Computed values

[r²SCAN ΔSCF on r²SCAN+rVV10 geometries] fluorinated bixbyite-type In2O3(111) with 3.4 F atoms/nm² in bridge sites, surface In atom (bonded to 4 O and 2 F; 1.2 Å below the surface's top heavy atom; one of 3 alike) (remark: its lab check passed, but had no case like this): In 3d5/2 binding energy shift relative to the substrate peak = 0.55 eV, ΔBE_initial(In 3d5/2) vs. substrate peak = 0.29 eV, ΔBE_final(In 3d5/2) vs. substrate peak = 0.26 eV
[RPBE ΔSCF on r²SCAN+rVV10 geometries] Ru(0001) slab with an ordered (2×2) overlayer of O adatoms in threefold hcp positions (¼ monolayer), In atom (bonded to 3 Ru of the surface) of reacted InCl3 (split into In (on Ru) and 3 × Cl (on Ru)), θ = 0.99 nm⁻² (remark: not checked against measurements; other products may be lower): In 3d5/2 binding energy shift relative to In bonded to 3 Cl in gas-phase InCl3, with the work function of the adsorbate-free surface added = -4.09 eV
[r²SCAN ΔSCF on r²SCAN+rVV10 geometries] (101)-oriented α-cristobalite SiO2 with a single-silanol surface concentration of 4.9 × 10¹⁴ cm⁻², In atom (in C2H8HfInO3; bonded to 2 C and 2 O) of the adsorbed product of the step Hf-O-H* + InMe3 → Hf-O-InMe2* + CH4 (earlier: HfCl4 binds at O-H and loses Cl as HCl, then H2O replaces the grafted group's Cl with OH, releasing HCl (three times)), θ = 0.61 nm⁻² (remark: not checked against measurements; the product may have lower forms): ΔBE(In 3d5/2) vs. In bonded to 3 C in InMe3(g) = 0.06 eV, initial-state part of the In 3d5/2 shift (relative to In bonded to 3 C in gaseous InMe3) = 0.68 eV, final-state (screening) part of the In 3d5/2 shift (relative to In bonded to 3 C in gaseous InMe3) = -0.62 eV
[HSE06 ΔSCF on r²SCAN+rVV10 geometries] amorphous InGaZnO4 surface with OH at an areal density of 6.9 nm⁻², surface In atom (bonded to 4 O, and to Cl of the adsorbate; 1.4 Å below the adsorbate-free surface's top heavy atom) beside intact adsorbed InCl3, θ = 0.86 nm⁻² (remark: its lab check passed, but had no case like this; one small patch, and a learned potential made the glass; the surface is metastable, as it has a lower form; partly dissociated, with a bond stretched by over 18%; a bond of the surface opens): In 3d5/2 binding energy shift relative to the substrate peak = 0.80 eV
[HSE06 ΔSCF on r²SCAN+rVV10 geometries] hydroxylated wurtzite ZnO(0001) with a bridging OH density of 5.6 × 10¹⁴ cm⁻², In atom (in C2H6In; bonded to 2 C, and to 2 O of the surface) of reacted InMe3 (split into C2H6In (on O) and CH3 (on Zn)), θ = 0.92 nm⁻² (remark: not checked against measurements; the slab has an unscreened polarization field; other products may be lower): ΔBE(In 3d5/2) vs. In bonded to 3 C in InMe3(g) = -3.04 eV
[RPBE ΔSCF on r²SCAN+rVV10 geometries] bare cubic TaN(100), distorted, In atom (in CH3In; bonded to C, and to Ta of the surface) of reacted InMe3 (split into CH3In (on Ta) and 2 × CH3 (on Ta)), coverage 0.65 per nm² (remark: not checked against measurements; the thin slab distorts; the surface is metastable, as it has a lower form; the slab is probably too thin, so it may be 0.4 eV off; other products may be lower): core-level In 3d5/2 binding-energy shift (relative to In bonded to 3 C in gaseous InMe3, after adding the adsorbate-free surface's work function) = -2.16 eV
[r²SCAN ΔSCF on r²SCAN+rVV10 geometries] clean NiSi(010) slab (Miller indices referred to the Pnma cell with b shortest), In atom (in CH3In; bonded to C, and to 2 Ni and 2 Si of the surface) of reacted InMe3 (split into CH3In (on Ni and Si) and 2 × CH3 (on Si)), θ = 0.89 nm⁻² (remark: not checked against measurements; the thin slab distorts; the surface is metastable, as it has a lower form; other products may be lower): core-level In 3d5/2 binding-energy shift (relative to In bonded to 3 C in gaseous InMe3, after adding the adsorbate-free surface's work function) = -1.94 eV, initial-state part of the In 3d5/2 shift (relative to In bonded to 3 C in gaseous InMe3, after adding the adsorbate-free surface's work function) = 1.20 eV, final-state (screening) part of the In 3d5/2 shift (relative to In bonded to 3 C in gaseous InMe3, after adding the adsorbate-free surface's work function) = -3.14 eV
[r²SCAN ΔSCF on r²SCAN+rVV10 geometries] RuAl(110) (clean surface), In atom (bonded to 3 C, and to Al and 2 Ru of the surface) of intact adsorbed InMe3, θ = 1.00 nm⁻² (remark: not checked against measurements; at best metastable, as a reacted form is lower): core-level In 3d5/2 binding-energy shift (relative to In bonded to 3 C in gaseous InMe3, after adding the adsorbate-free surface's work function) = -2.15 eV, initial-state part of the In 3d5/2 shift (relative to In bonded to 3 C in gaseous InMe3, after adding the adsorbate-free surface's work function) = 0.61 eV, final-state (screening) part of the In 3d5/2 shift (relative to In bonded to 3 C in gaseous InMe3, after adding the adsorbate-free surface's work function) = -2.76 eV
[RPBE ΔSCF on r²SCAN+rVV10 geometries] bare C54-phase TiSi2(001), In atom (in C2H6In; bonded to 2 C, and to 2 Si and 2 Ti of the surface) of reacted InMe3 (split into C2H6In (on Si and Ti) and CH3 (on Si)), θ = 0.64 nm⁻² (remark: not checked against measurements; the thin slab distorts; the surface is metastable, as it has a lower form; other products may be lower): core-level In 3d5/2 binding-energy shift (relative to In bonded to 3 C in gaseous InMe3, after adding the adsorbate-free surface's work function) = -2.61 eV
[r²SCAN ΔSCF on r²SCAN+rVV10 geometries] bare Mo(110), In atom (in CH3In; bonded to C, and to 4 Mo of the surface) of reacted InMe3 (split into CH3In (on Mo) and 2 × CH3 (on Mo)), coverage 0.89 per nm² (remark: not checked against measurements; other products may be lower): core-level In 3d5/2 binding-energy shift (relative to In bonded to 3 C in gaseous InMe3, after adding the adsorbate-free surface's work function) = -2.43 eV, initial-state part of the In 3d5/2 shift (relative to In bonded to 3 C in gaseous InMe3, after adding the adsorbate-free surface's work function) = 0.91 eV, final-state (screening) part of the In 3d5/2 shift (relative to In bonded to 3 C in gaseous InMe3, after adding the adsorbate-free surface's work function) = -3.34 eV